formula & space group & system & functional & remark & result \\
\hline
AuPtY2 & Amm2 & - & BEEF-vdW & - & density of states N(E) averaged over approximately EF ± 0.2 eV 0.656 states/eV per atom; mean Fermi velocity ⟨vF⟩ 4.298 10⁵ m/s \\
Zn2TiSb & I-4m2 & - & rSCAN & - & density of states N(E) averaged over approximately EF ± 0.2 eV 0.479 states/eV per atom; mean Fermi velocity ⟨vF⟩ 4.029 10⁵ m/s \\
PbGe4 & R3m & lattice parameters set to SnGe4 values & GGA-PBEsol & - & density of states N(E) averaged over approximately EF ± 0.2 eV 0.113 states/eV per atom \\
Al4NbZr & F-43m & - & rSCAN & - & density of states N(E) averaged over approximately EF ± 0.2 eV 0.370 states/eV per atom \\
OsTiP & P-62m & - & HSEsol & - & density of states N(E) averaged over approximately EF ± 0.2 eV 0.502 states/eV per atom \\
AgW5 & Cmmm & +2% (001) biaxial strain & HISS & - & density of states N(E) averaged over approximately EF ± 0.2 eV 0.563 states/eV per atom; strain energy 19.99 meV/atom; mean in-plane stress (negative in compression) 9.343 GPa \\
AuKCs2F6 & Fm-3m & - & r2SCAN meta-GGA & doubtful: a missing or small moment may come from starting with too little spin, or none & density of states N(E) averaged over approximately EF ± 0.2 eV 1.052 states/eV per atom \\
Ag2LaSrAs2 & P-3m1 & lattice parameters set to SrLaAg2Sb2 values & DFT-LDA & - & density of states N(E) averaged over approximately EF ± 0.2 eV 0.462 states/eV per atom \\